chalcopyrite AgInTe2
functional: TASK
computed TASK lowest direct band gap minus fundamental band gap: 0.00 eV

Ba2GeSe2S2 (space group Ama2)
functional: TASK
computed TASK lowest direct band gap minus fundamental band gap: 0.15 eV

Sr3CaN2Cl2 (space group Cm)
functional: TASK
computed TASK lowest direct band gap minus fundamental band gap: 0.00 eV

Cu8GeS6 (space group Pna21, #33)
functional: TASK
computed TASK lowest direct band gap minus fundamental band gap: 0.00 eV